First-principles data

DFT-LDA predicts that Pt substituting for Rh in MgScRhZn in F-43m (1 in 8) has a density of states within about 0.4 eV of the Fermi level of 0.612 states/eV per atom. mBEEF predicts that Mg9LaY2 in R-3m has a density of states within about 0.4 eV of the Fermi level of 0.806 states/eV per atom. DFT (PBEsol) gives a Va_Pd⁰ center (site 5 of 5) in tetragonal InPd₁₄Zr in P4/mmm (32-atom cell) a density of states within about 0.4 eV of the Fermi level of 1.031 states/eV per atom. DFT (PBEsol) gives orthorhombic Pt₃Ta₅ in Cmmm a density of states within about 0.4 eV of the Fermi level of 0.760 states/eV per atom. rVV10 predicts that a neutral Co-on-Se antisite in CoSeBr in Pmmn (24-atom cell) has a density of states within about 0.4 eV of the Fermi level of 0.600 states/eV per atom, a spin polarisation near the Fermi level of -11.91 %, a net spin moment of the cell of 2.441 μB and a largest spin moment on one atom of 1.637 μB. MS-B86bl predicts that an As_Nb center in A15 niobium-three-tin (1 in 24) has a density of states within about 0.4 eV of the Fermi level of 0.922 states/eV per atom. DFT (PBEsol) gives a Si_Al center in rhombohedral AlZnCuBa in R3m (1 in 8) a density of states within about 0.4 eV of the Fermi level of 0.562 states/eV per atom. OFR2 predicts that a Zr_Hf center (site 3 of 3) in tetragonal InHf₅ in P4/mmm (1 in 20) has a density of states within about 0.4 eV of the Fermi level of 1.070 states/eV per atom. DFT (PBEsol) predicts that a Se_Te center in tetragonal Zr₅Te₄ in I4/m (1 in 12) has a density of states within about 0.4 eV of the Fermi level of 0.650 states/eV per atom. BLYP gives hexagonal Sn₃Ti₅ in P6₃/mcm a density of states within about 0.4 eV of the Fermi level of 0.969 states/eV per atom. r2SCAN meta-GGA predicts that LaCu3P2 in C2/m has a density of states within about 0.4 eV of the Fermi level of 0.171 states/eV per atom, a shear modulus (Hill average) of 35.68 GPa, a Young's modulus (Hill average) of 94.24 GPa, a Poisson's ratio (Hill average) of 0.321, a longitudinal speed of sound in a polycrystal of 4.528 km/s and a transverse speed of sound in a polycrystal of 2.326 km/s. r2SCAN meta-GGA predicts that tetragonal SnPd₂Sc₂ in P4/mbm has a density of states within about 0.4 eV of the Fermi level of 0.486 states/eV per atom. N12 gives trigonal Al₃Co₄Ti₂ in P3̄m1 a density of states within about 0.4 eV of the Fermi level of 0.740 states/eV per atom, a spin polarisation near the Fermi level of 9.55 % and a largest spin moment on one atom of 0.429 μB. r²SCAN+SOC predicts that a Va_Ti⁰ center (site 2 of 2) in tetragonal AlGaCu₂Co₂Ti₂ in P4̄m2 (32-atom cell) has a density of states within about 0.4 eV of the Fermi level of 0.720 states/eV per atom. DFT (PBEsol) predicts that Na substituting for Sr (8-fold site) in Sr3Mg4La in P4/mmm (1 in 12) has a density of states within about 0.4 eV of the Fermi level of 0.926 states/eV per atom. r2SCAN meta-GGA gives a Va_Pt⁰ center in tetragonal Ga₅PtRh₄ in P4/mmm (40-atom cell) a density of states within about 0.4 eV of the Fermi level of 0.329 states/eV per atom.